Calculated properties

## Mg$_2$AgAlTe$_4$ [I$\bar{4}$2m]
HSE results
lattice constant a: 6.431 Å
c-axis lattice parameter: 12.47 Å
theoretical density: 4.467 g cm⁻³
nearest-neighbor distance averaged over all atoms: 2.693 Å
shortest Te nearest-neighbour distance: 2.626 Å
maximum first-shell bond length around tellurium: 2.831 Å

## Co6Fe3Al2In [Immm], -1.5% uniaxial strain along [100]
r²SCAN results
electronic density of states near the Fermi level (within about 0.4 eV): 0.477 states/eV per atom
spin polarisation of the electronic states near the Fermi level: -22.64 %
max. atomic spin moment m$_s$: 2.990 Bohr magnetons
strain energy E$_s$: 2.182 meV per atom
σ (uniaxial, tension positive): -4.040 GPa